When a substitutional hafnium impurity at the gallium site (Hf(Ga)) in IGZO [#10] (Ga and Zn ordered in rows, charge +1, atom: Ga with 5 O at 1.87 to 2.41 Å, 3.2 Å from the defect) is calculated with DFT-r2SCAN, the Bader charge of Ga (ground state) is 1.92 e and the change in the Bader charge of Ga (from the perfect crystal) is -0.01 e.

We ran r2SCAN+rVV10 on the reaction O-H* + PH3 → O-PH2* + H2 on amorphous SiO2 with 4.1 OH per nm² (1.45 nm² cell) (remark: not checked against measurements; one patch of a glass that a learned potential made; the slab has a lower form) and found that its reaction energy (from the separated reactants to the adsorbed products) is 0.05 eV, its reaction energy (from the separated reactants to the separated products) is 0.12 eV and its desorption energy of the gaseous product is 0.07 eV.